DFT results

crystal, space group, case, functional, remark, ²⁷Al CQ [MHz], spin-up minus spin-down electron count in the atom's Voronoi cell [electrons]
wurtzite AlN, P63mc, "Ge on Al's site next to a vacancy of N, charge -1, spin 1/2, about Cs symmetry, nucleus: Al with 3 N at 1.92 to 1.96 Å, 2.77 Å from the atom with the most spin, mean of 2 alike", r²SCAN on HSE06 geometries, this charge is never the stable one, 5.64, 0.171
α-Al2O3, -, "Mg_{Al}–Ge_{Al} center, charge +1, spin 1/2, about C1 symmetry, nucleus: Al with 6 O at 1.83 to 2.01 Å, 1.85 Å from the atom with the most spin", DD-PBE0 on HSE06 geometries, "HSE06, which gave the structure, may spread the hole too far", 2.52, -0.008